First-principles data

Q: What does LDA give for neutral Cu in an interstitial position in YSO (Cmce) (36-atom supercell) (remark: doubtful)?
A: The total magnetic moment per cell is 0.333 μ_B and the largest local magnetic moment (spin contribution) is 0.126 μ_B.

Task: estimate the r²SCAN result for the (001) face of VPd (P4/nmm) (film 17.8 angstroms in thickness).
Answer: electron work function 4.84 eV

Q: What does HSE03 give for the (001) face of Cr2TeO6 (P42/mnm) (film 9.1 angstroms in thickness)?
A: The valence band maximum below the vacuum level is 8.00 eV.

Task: estimate the HSEsol result for Nb12CuPb3 (Fm-3) (remark: doubtful: it includes the strain energy of another functional's geometry).
Answer: formation energy referenced to the Pm-3n phases of Nb3Cu and Nb3Pb 42.73 meV per atom

Task: estimate the r²SCAN result for Sc7Ge2Te2 (Imm2).
Answer: D(E) averaged from about 0.4 eV below to about 0.4 eV above EF 0.884 states/eV per atom

Q: What does AK13 give for Rb3TiCl6 (R-3)?
A: The calculated electronic band gap is 1.06 eV.

Q: What does HSE give for the (10-10) face of Pd6Cu2Ge (P-62m) (film 6.3 angstroms in thickness) (remark: doubtful)?
A: The electron work function is 4.66 eV.

Task: estimate the r²SCAN result for a neutral Cu vacancy defect in Ra2CuPoO6 (Fm-3m) (40-atom supercell).
Answer: mean outward relaxation of the nearest neighbours around the defect 0.141 angstrom and largest atomic shift in the host crystal 0.141 angstrom

Q: What does r²SCAN give for Cd2Si2AsP3 (C2)?
A: The calculated electronic band gap is 1.53 eV.

Task: estimate the HSE result for the (010) surface of CoZnSn (Ama2) (8.1 Å film).
Answer: D(E) averaged from about 0.2 eV below to about 0.2 eV above EF 0.304 states/eV per atom, spin polarisation near the Fermi level -3.05 % and largest local magnetic moment (spin contribution) 1.873 μ_B

Q: What does r²SCAN give for TlNiGaF6 (P312)?
A: The net spin moment is 0.22 μB/atom.

Task: estimate the HSE result for MgBeZnTe3 (P3m1).
Answer: calculated electronic band gap 2.80 eV

Q: What does HSE06+D3(BJ) give for neutral Cu in an interstitial position in ScBi3Sb2Te9 (P3m1) (45-atom cell, chemical potentials of the pure elements) (remark: doubtful: it includes the strain energy of another functional's geometry)?
A: The E_f is 0.58 eV.

Q: What does r²SCAN give for P substituting for S in Rb2Cu2TiS4 (P42/mcm) (x_P = 6.25%)?
A: The unit-cell edge length a is 5.607 angstrom, the lattice parameter c is 13.26 angstrom, the avg. dopant–NN distance (3 neighbors) is 2.294 angstrom and the atomic volume change ΔΩ/Ω0 is 0.311 %.

Task: estimate the N12 result for Y5AuSe4 (I4/m) (remark: doubtful: it includes the strain energy of another functional's geometry).
Answer: heat of formation -1.45 eV/atom

Q: What does GGA-PBEsol give for Se substituting for N (site 2 of 2) in beta-Ta2N (site fraction 1/9)?
A: The D(E) averaged from about 0.4 eV below to about 0.4 eV above EF is 0.424 states/eV per atom.